Simulation summary

Within GAM, a neutral vacancy on the Ta sublattice (V_Ta) (next to 12 Al) in Al5CuTa2 (space group P4/mmm, tetragonal) (supercell of 32 atoms) is found to have an average DOS within approximately ±0.4 eV of the Fermi level of 0.491 states/eV per atom.
Within LDA+U, a 2D form of Bi2NiF8 is found to have an E_vac − E_CBM of 4.94 eV.